Simulation summary

| Crystal | Symmetry | Case | Theory | Remark | Result |
|---|---|---|---|---|---|
| tetragonal SrCu2Si2 | I4/mmm | (111)-oriented single crystal, current in the (111) plane at 90° to [1-10], completely diffuse boundary scattering at the surfaces | r²SCAN + a Boltzmann size-effect model | not checked against measurements; its bulk resistivity comes from a calculation that missed its lab check | ρ(295 K) of a square wire, w = h = 5 nm 26.9 μΩ-cm; ρ(295 K) of a square wire, w = h = 10 nm 17.2 μΩ-cm; ρ(295 K) of a square wire, w = h = 20 nm 12.4 μΩ-cm |
| tetragonal CaNi2Ge2 | I4/mmm | (100)-oriented single crystal, current in the (100) plane at 90° to [010], completely diffuse boundary scattering at the surfaces | r²SCAN + a Boltzmann size-effect model | not checked against measurements; its bulk resistivity comes from a calculation that missed its lab check | ρ(295 K) of a square wire, w = h = 5 nm 31.0 μΩ-cm; ρ(295 K) of a square wire, w = h = 10 nm 23.9 μΩ-cm; ρ(295 K) of a square wire, w = h = 20 nm 20.0 μΩ-cm |
| SrPd5 | P6/mmm | averaged over orientations, single crystal with fully diffuse surfaces | PBEsol + a Boltzmann size-effect model | not checked against measurements; its bulk resistivity comes from a calculation that missed its lab check | ρ(295 K) of a square wire, w = h = 5 nm 39.9 μΩ-cm; ρ(295 K) of a square wire, w = h = 10 nm 28.9 μΩ-cm; ρ(295 K) of a square wire, w = h = 20 nm 23.4 μΩ-cm; ρ(295 K) of a square wire, w = h = 50 nm 20.2 μΩ-cm |
| delta-Ni2Al3 | - | J ∥ [-12-10] on (10-11), single crystal, Fuchs-Sondheimer-type diffuse surfaces with p = 0 | r²SCAN + a Boltzmann size-effect model | not checked against measurements; its bulk resistivity comes from a calculation that missed its lab check | ρ(295 K) of a square wire, w = h = 5 nm 26.1 μΩ-cm; ρ(295 K) of a square wire, w = h = 10 nm 15.5 μΩ-cm; ρ(295 K) of a square wire, w = h = 20 nm 9.91 μΩ-cm |
| trigonal Cu2Al3 | P-3m1 | J ∥ [0001] on (11-20), single crystal, Fuchs-Sondheimer-type diffuse surfaces with p = 0 | r²SCAN + a Boltzmann size-effect model | not checked against measurements; its bulk resistivity comes from a calculation that missed its lab check | ρ(295 K) of a square wire, w = h = 5 nm 40.3 μΩ-cm; ρ(295 K) of a square wire, w = h = 10 nm 24.3 μΩ-cm; ρ(295 K) of a square wire, w = h = 20 nm 16.0 μΩ-cm |
| orthorhombic Ni3Sn | Pmmn | (100)-oriented top face, current direction [001], single-crystalline, specularity p = 0, a axis shorter than b | r²SCAN + a Boltzmann size-effect model | not checked against measurements; its bulk resistivity comes from a calculation that missed its lab check | ρ(295 K) of a square wire, w = h = 5 nm 28.8 μΩ-cm; ρ(295 K) of a square wire, w = h = 10 nm 17.8 μΩ-cm; ρ(295 K) of a square wire, w = h = 20 nm 12.3 μΩ-cm |
| trigonal Ni2Ga3 | P-3m1 | J ∥ [0001] on (11-20), single crystal, Fuchs-Sondheimer-type diffuse surfaces with p = 0 | r²SCAN + a Boltzmann size-effect model | not checked against measurements; its bulk resistivity comes from a calculation that missed its lab check | ρ(295 K) of a square wire, w = h = 5 nm 30.7 μΩ-cm; ρ(295 K) of a square wire, w = h = 10 nm 21.2 μΩ-cm; ρ(295 K) of a square wire, w = h = 20 nm 15.6 μΩ-cm |
| NiAs-type PtBi | P63/mmc | averaged over orientations, single crystal with fully diffuse surfaces | r²SCAN + a Boltzmann size-effect model | not checked against measurements; its bulk resistivity comes from a calculation that missed its lab check | ρ(295 K) of a square wire, w = h = 5 nm 31.8 μΩ-cm; ρ(295 K) of a square wire, w = h = 10 nm 21.5 μΩ-cm; ρ(295 K) of a square wire, w = h = 20 nm 16.4 μΩ-cm; ρ(295 K) of a square wire, w = h = 50 nm 13.4 μΩ-cm |
| D022 titanium trialuminide | I4/mmm | (001)-oriented D0_22 single crystal, current in the (001) plane at 90° to [100], completely diffuse boundary scattering at the surfaces | r²SCAN + a Boltzmann size-effect model | not checked against measurements; its bulk resistivity comes from a calculation that missed its lab check | ρ(295 K) of a square wire, w = h = 5 nm 41.0 μΩ-cm; ρ(295 K) of a square wire, w = h = 10 nm 25.3 μΩ-cm; ρ(295 K) of a square wire, w = h = 20 nm 17.0 μΩ-cm |
| VIr3 | Pm-3m | averaged over orientations, single crystal with fully diffuse surfaces | r²SCAN + a Boltzmann size-effect model | not checked against measurements; its bulk resistivity comes from a calculation that missed its lab check | ρ(295 K) of a square wire, w = h = 5 nm 32.1 μΩ-cm; ρ(295 K) of a square wire, w = h = 10 nm 21.5 μΩ-cm; ρ(295 K) of a square wire, w = h = 20 nm 16.0 μΩ-cm; ρ(295 K) of a square wire, w = h = 50 nm 12.8 μΩ-cm |
| cubic ordered Mg0.5Zn0.5Ag | Fm-3m | orientation-averaged, single crystal, diffuse surface scattering (p = 0) | PBEsol + a Boltzmann size-effect model | not checked against measurements; its bulk resistivity comes from a calculation that missed its lab check | ρ(295 K) of a square wire, w = h = 5 nm 21.5 μΩ-cm; ρ(295 K) of a square wire, w = h = 10 nm 13.1 μΩ-cm; ρ(295 K) of a square wire, w = h = 20 nm 8.82 μΩ-cm; ρ(295 K) of a square wire, w = h = 50 nm 6.24 μΩ-cm |
| CaCu5-type YCu5 | P6/mmm | averaged over orientations, single crystal with fully diffuse surfaces | r²SCAN + SOC + a Boltzmann size-effect model | not checked against measurements; its bulk resistivity comes from a calculation that missed its lab check | ρ(295 K) of a square wire, w = h = 5 nm 32.7 μΩ-cm; ρ(295 K) of a square wire, w = h = 10 nm 21.1 μΩ-cm; ρ(295 K) of a square wire, w = h = 20 nm 15.3 μΩ-cm; ρ(295 K) of a square wire, w = h = 50 nm 11.9 μΩ-cm |
| D022 niobium trialuminide | - | single-crystalline D0_22 phase, (101) top surface, I ∥ [010], specularity parameter p = 0 at all surfaces | r²SCAN + a Boltzmann size-effect model | not checked against measurements; its bulk resistivity comes from a calculation that missed its lab check | ρ(295 K) of a square wire, w = h = 5 nm 175 μΩ-cm; ρ(295 K) of a square wire, w = h = 10 nm 103 μΩ-cm; ρ(295 K) of a square wire, w = h = 20 nm 65.7 μΩ-cm |
| η2-CuAl | - | (100)-oriented single crystal, current in the (100) plane at 90° to [010], completely diffuse boundary scattering at the surfaces | r²SCAN + a Boltzmann size-effect model | not checked against measurements; its bulk resistivity comes from a calculation that missed its lab check | ρ(295 K) of a square wire, w = h = 5 nm 24.3 μΩ-cm; ρ(295 K) of a square wire, w = h = 10 nm 14.4 μΩ-cm; ρ(295 K) of a square wire, w = h = 20 nm 9.40 μΩ-cm |
| Cu2As | P4/nmm | (001) top surface, current in that plane and perpendicular to [100], single crystal with fully diffuse surfaces | r²SCAN + a Boltzmann size-effect model | not checked against measurements; its bulk resistivity comes from a calculation that missed its lab check | ρ(295 K) of a square wire, w = h = 5 nm 28.2 μΩ-cm; ρ(295 K) of a square wire, w = h = 10 nm 20.1 μΩ-cm; ρ(295 K) of a square wire, w = h = 20 nm 16.0 μΩ-cm |
| Pd2B | Pnnm | (100) top surface, current along [001], single crystal with fully diffuse surfaces | r²SCAN + a Boltzmann size-effect model | not checked against measurements; its bulk resistivity comes from a calculation that missed its lab check | ρ(295 K) of a square wire, w = h = 5 nm 84.7 μΩ-cm; ρ(295 K) of a square wire, w = h = 10 nm 52.9 μΩ-cm; ρ(295 K) of a square wire, w = h = 20 nm 37.0 μΩ-cm |